monoclinic HfO2 (space group #14), defect pair of F at the O position and an O monovacancy, charge 0, spin 1/2, on the O site with 4 Hf at a mean 2.20 Å and the O site with 3 Hf at a mean 2.08 Å, about C1 symmetry, nucleus: Hf with 5 O at 2.09 to 2.22 Å and 1 F at 2.21 Å, with the most spin | HSE06 hybrid DFT (remark: hardly checked against measurements for such a metal; the orbital term is left out, and may be large; the isotropic part lacks core polarization) | ¹⁷⁷Hf A-tensor eigenvalue of smallest magnitude: 3.32 MHz | ¹⁷⁷Hf HFC principal value Aii (second largest in magnitude): -15.3 MHz | hafnium-177 hyperfine interaction tensor eigenvalue farthest from zero: -27.5 MHz